Computed values

Calculations on the recoil ejection of Mg from the surface of MgO(100) after 5.7 per nm² O-to-2 F replacements on the bare surface (kick along the outward normal to the Mg atom, which has 3 Mg-O and 2 Mg-F bonds to the surface and lies 2.27 Å below the highest atom, 1.41 nm² cell at 0 K) with r²SCAN molecular dynamics (remark: not checked against measurements) yield an estimated kinetic energy remaining in the outward motion of Mg once free of the surface, given a recoil of 13.92 eV of 0.52 eV and an estimated kinetic energy remaining in the outward motion of Mg once free of the surface, given a recoil of 16.56 eV of 3.56 eV.